Computed values

rev-vdW-DF2 predicts that an ordered monolayer of the carboxylic acid C12H24O2 (R-COOH → RCOO* + H*, R = undecyl, H* on a surface anion) on bare GaN(10-10) (3.04 molecules per nm², 1 per cell) (remark: this kind of calculation missed its lab check) has a SAM thickness (uncoated surface's top atom to molecules' top atom, H atoms excluded) of 10.6 angstrom.
rev-vdW-DF2 predicts that an ordered monolayer of the carboxylic acid C7H5F9O2 (R-COOH → RCOO* + H*, R = 1H,1H,2H,2H-perfluorohexyl, H* on a surface anion) on clean α-Al2O3(0001) surface (molecules packed at 3.41 per nm², 2 to a cell) (remark: this kind of calculation missed its lab check) has a SAM thickness (uncoated surface's top atom to molecules' top atom, H atoms excluded) of 9.6 angstrom.